Simulation summary

Al₂Te₃ (aluminum telluride) (space group P3̄m1)
functional: PBE+D3(BJ)
density: 5.451 g/cm³
mean distance to the nearest neighbour: 2.741 Å
lattice constant a: 3.980 Å
lattice constant c: 9.699 Å
mean distance from the Te site to its first shell of neighbours: 2.821 Å
measured: Al2Te3 (phase not stated): density = 4.5 g/cm³ (300 K)

ScTaO₄ (scandium tantalate) (space group Cmc2₁)
functional: PBEsol
remark: doubtful
electron effective mass: 1.96 electron masses

MnFeNi2 (space group P4/mmm)
functional: MACE-MPA-0 (machine-learned potential)
remark: not the ground state
bulk modulus: 165 GPa

SrZn₂Sb₂ (space group P3̄m1)
functional: revTPSS
density of states within about 0.2 eV of the Fermi level: 0.034 states/eV per atom